First-principles data

[DFT (PBEsol)] Cu₄Pt₃ (No. 146), substitutional zinc on the platinum site (ZnPt), 16.7% Zn doping: density of states within about 0.4 eV of the Fermi level = 0.445 states/eV per atom